Ru replacing Ni at a (111) twin boundary in NiSi (MnP-type), solute coverage 0.88 atoms/nm² by GGA-PBEsol (remark: not checked against measurements) => segregation energy from the same sort of site in bulk NiSi (negative if bound) at the most stable site -0.35 eV